Calculated properties

Ba2FeRuO6 in Fm-3m, No. 225 was studied in HSE06, where its maximum absolute site-projected moment within Fe spheres equals 4.00 Bohr magnetons, its maximum absolute site-projected moment within Ru spheres equals 1.61 Bohr magnetons and its maximum absolute site-projected moment within O spheres equals 0.20 Bohr magnetons. Within r2SCAN + spin-orbit coupling, FrNa2Be6(BO3)5 in C2, No. 5 is found to have a spin-splitting energy ΔE (VB) of 1 meV and a spin-orbit-induced spin splitting in the conduction band of 0.00 meV.